Crystal & Method & Remark & Shortest bond from adsorbate Co to surface Si [Å] & Shortest bond from adsorbate N to surface Co [Å] & Shortest bond from adsorbate C to surface Co [Å] & Shortest bond from adsorbate Cl to surface Si [Å] & Shortest bond from adsorbate Cl to surface Co [Å] & Longest C-N bond length within the adsorbate [Å] \\
\hline
Co(CH$_{3}$N(CH$_{3}$)CH$_{2}$CHN(CH$_{3}$)CH$_{3}$)Cl$_{2}$ adspecies on the (110) surface of Co/Si-terminated CoSi$_{2}$ & rev-vdW-DF2 & some starts fell apart, so it may be short-lived & 2.12 & 2.06 & 2.02 & 2.31 & 2.30 & 1.49 \\